Crystal  Space group  System  Theory  Long-wavelength refractive index from DMFT  experiment
Cr12O17S  C2  double counting: following, bands: r2scan, kelvin: 600, wavelength: 633  r²SCAN+DMFT at 600 K with no U on the anions, paramagnetic, at long wavelengths  2.65  -
lead manganite  P63mc  double counting: following, bands: pbesol, kelvin: 600, wavelength: 633  PBEsol+DMFT at 600 K with no U on the anions, paramagnetic, at long wavelengths  3.04  -
Co3ZnTe4  P-43m  double counting: following, bands: r2scan, kelvin: 600, wavelength: 633  r²SCAN+DMFT at 600 K with no U on the anions, paramagnetic, at long wavelengths  2.51  -
VTaO4  I41md  double counting: following, bands: r2scan, kelvin: 600, wavelength: 633  r²SCAN+DMFT at 600 K with no U on the anions, paramagnetic, at long wavelengths  2.43  -
CrVWO6  P42nm  double counting: following, bands: r2scan, kelvin: 600, wavelength: 633  r²SCAN+DMFT at 600 K with no U on the anions, paramagnetic, at long wavelengths  2.87  -
tetragonal bismuth iron oxide  -  -  PBEsol+DMFT at 600 K with no U on the anions, paramagnetic, at long wavelengths  2.46  BiFeO3 (R3c): refractive index = 2.6 (film, at 635 nm, transmission)
manganic oxide  R-3  u: 4.0, double counting: following, bands: pbesol, kelvin: 600, wavelength: 633  PBEsol+DMFT at 600 K with U = 4 eV and no U on the anions, paramagnetic, at long wavelengths  2.64  Mn2O3 (Ia-3): refractive index = 2.33 (at 589 nm, only one index listed)
Ba2Mn2TiSi2O13P  P-1  -  PBEsol+DMFT at 600 K with no U on the anions, paramagnetic, at long wavelengths  1.94  -
V2Ni4O9  P-3c1  double counting: following, bands: r2scan, kelvin: 600, wavelength: 633  r²SCAN+DMFT at 600 K with no U on the anions, paramagnetic, at long wavelengths  2.41  -
NiGeB2O6  R-3  -  r²SCAN+DMFT at 600 K with no U on the anions, paramagnetic, at long wavelengths  1.87  -
SrCo2As2O8  P-1  -  PBEsol+DMFT at 600 K with no U on the anions, paramagnetic, at long wavelengths  1.90  -
PtNiO3  R-3  double counting: following, bands: r2scan, kelvin: 600, wavelength: 633  r²SCAN+DMFT at 600 K with no U on the anions, paramagnetic, at long wavelengths  2.72  -